## Ca2B2O5 (space group P212121)
r2SCAN, with faces that a learned potential relaxed and DFT didn't results
E$_{form}$ of a 5 nm particle from MLFF-relaxed slabs not re-relaxed in DFT: -2.959 eV per atom

## Magnéli phase O$_{11}$V$_{6}$
r2SCAN+rVV10, with faces that a learned potential relaxed and DFT didn't results
E$_{form}$ of a 5 nm particle from MLFF-relaxed slabs not re-relaxed in DFT: -2.620 eV per atom

## La2NiPt (space group Amm2)
r2SCAN, with faces that a learned potential relaxed and DFT didn't results
E$_{form}$ of a 5 nm particle from MLFF-relaxed slabs not re-relaxed in DFT: -0.540 eV per atom

## Na3Fe5O9 (space group C2/c)
r2SCAN+U+rVV10, with faces that a learned potential relaxed and DFT didn't results
E$_{form}$ of a 5 nm particle from MLFF-relaxed slabs not re-relaxed in DFT: -1.642 eV per atom

## CaCrO$_{7}$P$_{2}$ (space group No. 2)
r2SCAN+U, with faces that a learned potential relaxed and DFT didn't results
E$_{form}$ of a 5 nm particle from MLFF-relaxed slabs not re-relaxed in DFT: -2.648 eV per atom

## CuInTi (space group No. 63)
r2SCAN, with faces that a learned potential relaxed and DFT didn't results
E$_{form}$ of a 5 nm particle from MLFF-relaxed slabs not re-relaxed in DFT: 0.046 eV per atom

## CeNi2Ga (space group Pmma)
r2SCAN+rVV10, with faces that a learned potential relaxed and DFT didn't results
E$_{form}$ of a 5 nm particle from MLFF-relaxed slabs not re-relaxed in DFT: -0.299 eV per atom

## As$_{2}$Rb$_{2}$Si (space group No. 72)
r2SCAN+rVV10, with faces that a learned potential relaxed and DFT didn't results
E$_{form}$ of a 5 nm particle from MLFF-relaxed slabs not re-relaxed in DFT: -0.500 eV per atom

## rhombohedral BiAlO3 (space group R3c)
r2SCAN+rVV10, with faces that a learned potential relaxed and DFT didn't results
E$_{form}$ of a 5 nm particle from MLFF-relaxed slabs not re-relaxed in DFT: -2.241 eV per atom

## C$_{4}$H$_{4}$N$_{8}$ (space group No. 14)
r2SCAN, with faces that a learned potential relaxed and DFT didn't results
E$_{form}$ of a 5 nm particle from MLFF-relaxed slabs not re-relaxed in DFT: 0.174 eV per atom

## Sc3AsS (space group Pnma)
r2SCAN, with faces that a learned potential relaxed and DFT didn't results
E$_{form}$ of a 5 nm particle from MLFF-relaxed slabs not re-relaxed in DFT: -1.292 eV per atom

## Al$_{4}$C$_{5}$Ta$_{2}$ (space group No. 166)
r2SCAN, with faces that a learned potential relaxed and DFT didn't results
E$_{form}$ of a 5 nm particle from MLFF-relaxed slabs not re-relaxed in DFT: -0.178 eV per atom

## B$_{2}$CaO$_{4}$(I)
r2SCAN, with faces that a learned potential relaxed and DFT didn't results
E$_{form}$ of a 5 nm particle from MLFF-relaxed slabs not re-relaxed in DFT: -2.840 eV per atom

## BaNbO$_{6}$PrSr (space group No. 2)
r2SCAN+rVV10, with faces that a learned potential relaxed and DFT didn't results
E$_{form}$ of a 5 nm particle from MLFF-relaxed slabs not re-relaxed in DFT: -3.174 eV per atom

## V2B3 (space group Cmcm)
r2SCAN, with faces that a learned potential relaxed and DFT didn't results
E$_{form}$ of a 5 nm particle from MLFF-relaxed slabs not re-relaxed in DFT: -0.622 eV per atom

## Ba$_{5}$O$_{14}$V$_{5}$ (space group No. 164)
r2SCAN, with faces that a learned potential relaxed and DFT didn't results
E$_{form}$ of a 5 nm particle from MLFF-relaxed slabs not re-relaxed in DFT: -2.858 eV per atom

## OZr$_{2}$ (space group No. 149)
r2SCAN+rVV10, with faces that a learned potential relaxed and DFT didn't results
E$_{form}$ of a 5 nm particle from MLFF-relaxed slabs not re-relaxed in DFT: -1.753 eV per atom

## ScNb2Al4 (space group I4/mmm)
r2SCAN, with faces that a learned potential relaxed and DFT didn't results
E$_{form}$ of a 5 nm particle from MLFF-relaxed slabs not re-relaxed in DFT: -0.152 eV per atom

## CuF$_{4}$Hg (space group No. 140), face: (0 0 1)
r2SCAN, with faces that a learned potential relaxed and DFT didn't results
E$_{form}$ of a 5 nm particle from MLFF-relaxed slabs not re-relaxed in DFT: -1.675 eV per atom

## In$_{4}$SnTe$_{7}$ (space group No. 31)
r2SCAN+rVV10, with faces that a learned potential relaxed and DFT didn't results
E$_{form}$ of a 5 nm particle from MLFF-relaxed slabs not re-relaxed in DFT: -0.239 eV per atom

## Ti3Al7 (space group I41/amd)
r2SCAN, with faces that a learned potential relaxed and DFT didn't results
E$_{form}$ of a 5 nm particle from MLFF-relaxed slabs not re-relaxed in DFT: -0.245 eV per atom

## La$_{2}$NiY (space group No. 62)
r2SCAN, with faces that a learned potential relaxed and DFT didn't results
E$_{form}$ of a 5 nm particle from MLFF-relaxed slabs not re-relaxed in DFT: 0.081 eV per atom

## Cr$_{2}$F$_{5}$ (space group No. 15)
r2SCAN+U, with faces that a learned potential relaxed and DFT didn't results
E$_{form}$ of a 5 nm particle from MLFF-relaxed slabs not re-relaxed in DFT: -2.805 eV per atom

## CsCu$_{2}$In$_{9}$ (space group No. 191), face: (0 0 1)
r2SCAN+rVV10, with faces that a learned potential relaxed and DFT didn't results
E$_{form}$ of a 5 nm particle from MLFF-relaxed slabs not re-relaxed in DFT: 0.015 eV per atom